Formula & Case & Functional & Remark & 7th shortest Li···Si contact distance among Si atoms adjacent to Li or to its initial position [angstrom] & Radial force constant for the 7th shortest Li–Si contact (counting Si atoms neighbouring Li or its unrelaxed site) [eV/Å²] \\
\hline
4H-SiC & Li substituting for C, polytype 4H, site C(k), defect charge +3, Li off-site after relaxation, similar to interstitial + adjacent vacancy & hybrid DFT (HSE06) & from a small supercell, whose images affect the defect strongly & 3.68 & -0.1 \\